DFT results

| Compound | Symmetry | System | Theory | Result |
|---|---|---|---|---|
| FeMnNi3Pd3 | P-4m2 | (100) biaxial strain, ε = -2.4% | PBEsol | near-Fermi-level density of states (DOS, window half-width ≈ 0.2 eV) 0.687 states/eV per atom; spin polarization around the Fermi energy -37.97 %; largest on-site spin moment 3.640 μB; strain energy per atom 11.88 meV atom⁻¹; mean in-plane stress σ_∥ (positive = tensile) -6.542 GPa |
| HgSb3 | Pm-3m | cell parameters taken from HgBi3 | LDA | near-Fermi-level density of states (DOS, window half-width ≈ 0.2 eV) 0.768 states/eV per atom |
| IrRu | Pm-3m | - | PBE | near-Fermi-level density of states (DOS, window half-width ≈ 0.2 eV) 1.776 states/eV per atom; mean Fermi speed 3.477 10⁵ m/s; spin polarization around the Fermi energy 4.76 %; largest on-site spin moment 0.567 μB |
| Au3CuNi2Sn2 | Amm2 | -3.6% [100] uniaxial strain, lateral dimensions fixed | PBEsol | near-Fermi-level density of states (DOS, window half-width ≈ 0.2 eV) 0.465 states/eV per atom; strain energy per atom 14.71 meV atom⁻¹; uniaxial stress (tension positive) -8.442 GPa |